According to r²SCAN, the self-trapped-hole peroxide state (q = +2) in low-density amorphous InGaZnO$_4$ (ρ = 5.53 g/cm³) (charge +2, as a peroxide ion, with O bonded to Ga at 1.88 Å, and O bonded to Ga at 1.98 Å, Zn at 2.12 Å, Zn at 2.28 Å) (remark: a learned potential made the glass) has an internuclear separation of the bonded O–O pair of 1.491 Å, a highest harmonic wavenumber of the defect with the host atoms frozen of 864 cm-1 and a mean atoms-in-molecules (AIM) charge of that oxygen of -0.70 e.